DFT results

[DFT (r2SCAN)] AlNbO₄ (aluminium niobate) (P2/c), (010)-oriented surface, terminated by 2 O over Al: filled surface-state position with respect to the VB maximum = 0.14 eV, half the trace of the surface stress tensor (tensile positive) = 2.3 N/m